compound, space group, theory, result
Cu2Zr2P3, C2/m, r2SCAN meta-GGA, NN Cu–P separation 2.27 Å; NN Zr–P separation 2.65 Å
Ga3Pt12Ge, P4/mmm, r2SCAN meta-GGA, NN Pt–Ga separation 2.73 Å; nearest-neighbour Pt–Pt distance 2.76 Å; NN Pt–Ge separation 2.77 Å
PdRhLa2Ge4, Amm2, r2SCAN meta-GGA, NN Rh–Ge separation 2.43 Å; NN Pd–Ge separation 2.47 Å; NN La–Ge separation 3.28 Å
BaBiBF10, Pnma, r2SCAN meta-GGA, NN B–F separation 1.40 Å; NN Bi–F separation 1.99 Å; NN Ba–F separation 2.65 Å
BiNaCs2Br6, Fm-3m, r²SCAN+rVV10, NN Bi–Br separation 2.83 Å; NN Na–Br separation 2.83 Å; NN Cs–Br separation 4.01 Å
Nb5Ru10ZnB4, P4/m, r2SCAN meta-GGA, NN Ru–B separation 2.12 Å; NN Ru–Zn separation 2.59 Å; NN Nb–Ru separation 2.62 Å; NN Nb–B separation 2.63 Å
Mg4MnSe5, Cm, r²SCAN+rVV10, NN Mn–Se separation 2.53 Å; NN Mg–Se separation 2.56 Å
CsCl-type TcV, -, r2SCAN meta-GGA, NN V–Tc separation 2.60 Å
RhZr5, Cmmm, r2SCAN meta-GGA, NN Zr–Rh separation 2.74 Å; nearest-neighbour Zr–Zr distance 3.06 Å
MgAgTlSe2, Cmme, r²SCAN+rVV10, NN Ag–Se separation 2.47 Å; NN Mg–Se separation 2.59 Å; NN Tl–Se separation 3.41 Å
RhPt2Al2, Cmmm, r2SCAN meta-GGA, NN Pt–Al separation 2.54 Å; NN Rh–Al separation 2.58 Å
HfV4S8, P63/mmc, r2SCAN meta-GGA, NN V–S separation 2.33 Å; NN Hf–S separation 2.52 Å
IrPb2LiO6, R3, r2SCAN meta-GGA, NN Ir–O separation 1.94 Å; NN Li–O separation 2.05 Å; NN Pb–O separation 2.31 Å
Na3VBr6, C2, r²SCAN+U+rVV10, NN V–Br separation 2.56 Å; NN Na–Br separation 2.87 Å
Cu3BiO4, Pm-3n, r2SCAN meta-GGA, NN Cu–O separation 2.01 Å; NN Bi–O separation 2.47 Å
CuNiFe2, P4mm, r2SCAN meta-GGA, nearest-neighbour Cu–Cu distance 2.49 Å; nearest-neighbour Fe–Fe distance 2.49 Å; nearest-neighbour Ni–Ni distance 2.49 Å
AgGaO5Se, C2/c, r2SCAN meta-GGA, NN Se–O separation 1.65 Å; NN Ga–O separation 1.81 Å; NN Ag–O separation 2.35 Å
Np3O7F, Cmmm, r²SCAN+U, NN Np–O separation 2.05 Å; NN Np–F separation 2.32 Å
Mn2NbV3P6O24, P1, r²SCAN+U, NN P–O separation 1.49 Å; NN Nb–O separation 1.91 Å; NN V–O separation 1.92 Å; NN Mn–O separation 2.16 Å
strontium aluminum fluoride (SrAlF5), I4/m, r2SCAN meta-GGA, NN Al–F separation 1.77 Å; NN Sr–F separation 2.39 Å
Zn4Au3CuCa2, P-4m2, r2SCAN meta-GGA, NN Au–Zn separation 2.54 Å; NN Cu–Zn separation 2.54 Å; NN Ca–Au separation 3.16 Å
ZrCoRbS3, P21/m, r2SCAN meta-GGA, NN Co–S separation 2.28 Å; NN Zr–S separation 2.53 Å; NN Rb–S separation 3.29 Å
InMg2BaGe, I4mm, r2SCAN meta-GGA, NN In–Ge separation 2.77 Å; NN Mg–Ge separation 2.82 Å; NN Ba–Ge separation 3.60 Å
BaCuSbTe3, P21/m, r²SCAN+rVV10, NN Cu–Te separation 2.60 Å; NN Sb–Te separation 3.04 Å; NN Ba–Te separation 3.43 Å